DFT results

At the r2SCAN+rVV10//rev-vdW-DF2 level, CH3CH2CH3 on the Ru/Si-terminated CsCl-type RuSi(110) surface (remark: the same calculation in rev-vdW-DF2 missed its lab check on binding energies) shows a G_ads (harmonic), 10 Pa, 200 °C of 0.65 eV, a G_ads (harmonic), 10 Pa, 300 °C of 0.87 eV and a G_ads (harmonic), 10 Pa, 400 °C of 1.08 eV.

At the r2SCAN+rVV10//rev-vdW-DF2 level, CpH adsorbed on Si-terminated hexagonal MoSi2(10-11) (remark: the same calculation in rev-vdW-DF2 missed its lab check on binding energies) shows a G_ads (harmonic), 10 Pa, 200 °C of -0.17 eV, a G_ads (harmonic), 10 Pa, 300 °C of 0.11 eV and a G_ads (harmonic), 10 Pa, 400 °C of 0.38 eV.

At the optB88-vdW//rev-vdW-DF2 level, H2O2 on Ni(111) (remark: the same calculation in rev-vdW-DF2 missed its lab check on binding energies) shows a G_ads (harmonic), 10 Pa, 200 °C of 0.50 eV, a G_ads (harmonic), 10 Pa, 300 °C of 0.72 eV and a G_ads (harmonic), 10 Pa, 400 °C of 0.93 eV.

At the optB88-vdW//rev-vdW-DF2 level, H2 on the Si-terminated (111) surface of CoSi2 (remark: the same calculation in rev-vdW-DF2 missed its lab check on binding energies) shows a G_ads (harmonic), 10 Pa, 200 °C of 0.60 eV, a G_ads (harmonic), 10 Pa, 300 °C of 0.72 eV and a G_ads (harmonic), 10 Pa, 400 °C of 0.85 eV.

At the RPBE//rev-vdW-DF2 level, Cl adatom on Al-terminated Al3Ta(110) (remark: the same calculation in rev-vdW-DF2 missed its lab check on binding energies) shows a G_ads (harmonic), 10 Pa, 200 °C of -2.56 eV, a G_ads (harmonic), 10 Pa, 300 °C of -2.36 eV and a G_ads (harmonic), 10 Pa, 400 °C of -2.16 eV.

According to r2SCAN+rVV10//rev-vdW-DF2, the Ru(acetylacetonate)3 adsorbate on the Ru(10-15) slab (acac: acetylacetonate) (remark: the same calculation in rev-vdW-DF2 missed its lab check on binding energies) has a G_ads (harmonic), 10 Pa, 200 °C of -4.68 eV, a G_ads (harmonic), 10 Pa, 300 °C of -4.31 eV and a G_ads (harmonic), 10 Pa, 400 °C of -3.93 eV.

According to optB88-vdW//rev-vdW-DF2, CF4 adsorbed on Ir(211) (remark: the same calculation in rev-vdW-DF2 missed its lab check on binding energies) has a G_ads (harmonic), 10 Pa, 200 °C of 0.78 eV, a G_ads (harmonic), 10 Pa, 300 °C of 0.99 eV and a G_ads (harmonic), 10 Pa, 400 °C of 1.18 eV.

According to optB88-vdW//rev-vdW-DF2, CH3CHCHC(CH3)O adsorbed on Al/Ni-terminated NiAl(110) (remark: the same calculation in rev-vdW-DF2 missed its lab check on binding energies) has a G_ads (harmonic), 10 Pa, 200 °C of 0.16 eV, a G_ads (harmonic), 10 Pa, 300 °C of 0.47 eV and a G_ads (harmonic), 10 Pa, 400 °C of 0.77 eV.

At the optB88-vdW//rev-vdW-DF2 level, Al(CH3)3 on Mo(110) (remark: the same calculation in rev-vdW-DF2 missed its lab check on binding energies; some starts fell apart, so it may be short-lived) shows a G_ads (harmonic), 10 Pa, 200 °C of -0.33 eV, a G_ads (harmonic), 10 Pa, 300 °C of -0.03 eV and a G_ads (harmonic), 10 Pa, 400 °C of 0.27 eV.

At the RPBE//rev-vdW-DF2 level, PH3 adsorbed on Co/Si-terminated CoSi(100) (remark: the same calculation in rev-vdW-DF2 missed its lab check on binding energies) shows a G_ads (harmonic), 10 Pa, 200 °C of 0.06 eV, a G_ads (harmonic), 10 Pa, 300 °C of 0.29 eV and a G_ads (harmonic), 10 Pa, 400 °C of 0.52 eV.

According to r2SCAN+rVV10//rev-vdW-DF2, MeCpH adsorbed on Rh(111) (MeCpH: 1-methylcyclopentadiene) (remark: the same calculation in rev-vdW-DF2 missed its lab check on binding energies; the slab's lower magnetic state isn't used) has a G_ads (harmonic), 10 Pa, 200 °C of -1.37 eV, a G_ads (harmonic), 10 Pa, 300 °C of -1.08 eV and a G_ads (harmonic), 10 Pa, 400 °C of -0.79 eV.

At the optB88-vdW//rev-vdW-DF2 level, surface-bound cyclo[CH2CH2CH2CHCH] on the Si-terminated RhSi(011) slab (MnP-type bulk cell with b < a < c) (remark: the same calculation in rev-vdW-DF2 missed its lab check on binding energies) shows a G_ads (harmonic), 10 Pa, 200 °C of 0.23 eV, a G_ads (harmonic), 10 Pa, 300 °C of 0.51 eV and a G_ads (harmonic), 10 Pa, 400 °C of 0.79 eV.